Computed values

NbRuSi₂ in Pnma, no. 62
functional: r²SCAN
formation energy of the most stable exchange antisite pair: 2.34 eV

ZnWN₂ in R3m, no. 160, elements: metals
functional: r²SCAN
formation energy of the most stable exchange antisite pair: 6.18 eV

KNbTe₂ in P6₃/mmc, no. 194, elements: metals
functional: r2SCAN+rVV10
formation energy of the most stable exchange antisite pair: 4.54 eV

CsCl-type IrAl, elements: metals
functional: r²SCAN
formation energy of the most stable exchange antisite pair: 4.10 eV

niobium iron antimonide in Pnma, no. 62
functional: r²SCAN
formation energy of the most stable exchange antisite pair: 1.16 eV

RbCu₂VS₄ in Ama2, no. 40, elements: metals
functional: r²SCAN
formation energy of the most stable exchange antisite pair: 2.48 eV

Sr₂₁Eu₂O₂₄ in P2/m, no. 10, elements: metals
functional: r²SCAN
formation energy of the most stable exchange antisite pair: 0.18 eV

Sr₂CdAs₂ in Cmc2₁, no. 36, elements: metals
functional: r2SCAN+rVV10
formation energy of the most stable exchange antisite pair: 2.36 eV

BaCd₂As₂ in I4/mmm, no. 139, elements: metals
functional: r2SCAN+rVV10
formation energy of the most stable exchange antisite pair: 2.37 eV

B2 FeCo in Pm-3m, elements: metals
functional: r²SCAN
formation energy of the most stable exchange antisite pair: 0.73 eV

MoCoSi in P-62m, no. 189, elements: metals
functional: r²SCAN
formation energy of the most stable exchange antisite pair: 1.88 eV

BaBe₂As₂ in I4/mmm, no. 139, elements: metals
functional: r2SCAN+rVV10
remark: another defect is cheaper
formation energy of the most stable exchange antisite pair: 5.07 eV

Ca₂Ni₉Zn₈ in R-3m, no. 166, elements: metals
functional: r²SCAN
formation energy of the most stable exchange antisite pair: 0.23 eV

OsSbSe in P2₁/c, no. 14, elements: metals
functional: r2SCAN+rVV10
formation energy of the most stable exchange antisite pair: 5.51 eV

barium digermanide in P4₃32, no. 212, elements: metals
functional: PBEsol
formation energy of the most stable exchange antisite pair: 2.97 eV

Zr₂AlSi₂ in Immm, no. 71, elements: metals
functional: r²SCAN
formation energy of the most stable exchange antisite pair: 1.23 eV

Zr₄Co₇Sn₄ in P-43m, no. 215, elements: metals
functional: r²SCAN
remark: another defect is cheaper
formation energy of the most stable exchange antisite pair: 2.98 eV

In₃AsP₂ in Cc, no. 9
functional: r2SCAN+rVV10
formation energy of the most stable exchange antisite pair: 3.18 eV

Mg₄PoSe₃ in R3m, no. 160
functional: r2SCAN+rVV10
formation energy of the most stable exchange antisite pair: 5.30 eV

CuInZrSe₂S in Pnma, no. 62
functional: r2SCAN+rVV10
formation energy of the most stable exchange antisite pair: 1.69 eV

Ni2Pd in Fd-3m, elements: metals
functional: r²SCAN
formation energy of the most stable exchange antisite pair: 0.64 eV

Li₂Ni₂Mo₃O₁₂ in C2/c, no. 15, elements: metals
functional: r2SCAN+U
formation energy of the most stable exchange antisite pair: 0.25 eV

NbCuSi in P4/nmm, no. 129, elements: metals
functional: r²SCAN
formation energy of the most stable exchange antisite pair: 2.14 eV

CsCdAs in P4/nmm, no. 129
functional: r2SCAN+rVV10
formation energy of the most stable exchange antisite pair: 3.54 eV

CsCuThSe₃ in Cmcm, no. 63, elements: metals
functional: r²SCAN
remark: another defect is cheaper
formation energy of the most stable exchange antisite pair: 4.41 eV

Mg₃TeSe₂ in P-3m1, no. 164, elements: metals
functional: r²SCAN
remark: another defect is cheaper
formation energy of the most stable exchange antisite pair: 6.42 eV

Sr2CuGa2P3 in P-6m2, elements: metals
functional: r²SCAN
formation energy of the most stable exchange antisite pair: 1.02 eV

ZrTa₃N₆ in P2₁/m, no. 11
functional: r²SCAN
formation energy of the most stable exchange antisite pair: 0.63 eV

Mn3In3TiSbO12 in R3
functional: r2SCAN+U
formation energy of the most stable exchange antisite pair: 0.05 eV

TlZnScSe3 in R3m, elements: metals
functional: r²SCAN
formation energy of the most stable exchange antisite pair: 1.46 eV

CaBe2Ge2-type SmNi₂As₂
functional: r²SCAN
remark: another defect is cheaper
formation energy of the most stable exchange antisite pair: 2.71 eV

ferric titanate in Cmcm, no. 63, elements: metals
functional: r2SCAN+U
formation energy of the most stable exchange antisite pair: 0.14 eV